compound & case & method & remark & result \\
\hline
a-InGaZnO$_4$ (low density, 5.24 g/cc) & O atom (bonded to 2 In and 1 Ga; 3.20 Å from the defect) at an O vacancy holding two H (charge 0; as two H on metals; the missing O was bonded to 2 In and 2 Zn; nearest metals Zn at 2.1 Å, In at 2.2 Å, Zn at 2.6 Å, In at 3.2 Å and Ga at 3.4 Å) & HSE06 on r2SCAN geometries & such values missed their lab check; a learned potential made the glass; includes a lasting rearrangement of the glass & ¹⁷O C_Q 3.56 MHz \\
a-SiO$_2$ (4.1 OH/nm²) & C atom (in C4H12N2Sn; bonded to 3 H and N; one of 4 alike) of the adsorbed product of the step O-H* + O-Sn(NMe2)3* → (O)2Sn(NMe2)2* + HNMe2 (earlier: Sn(NMe2)4 binds at O-H and loses NMe2 as HNMe2), adsorbed at an areal density of 0.69/nm² & PBEsol ΔSCF on r2SCAN+rVV10 geometries & not checked against measurements; one small patch, and a learned potential made the glass; the surface is metastable, as it has a lower form; the product may have lower forms & ΔBE(C 1s) relative to C bound to 3 H and N in TDMASn vapor 0.65 eV \\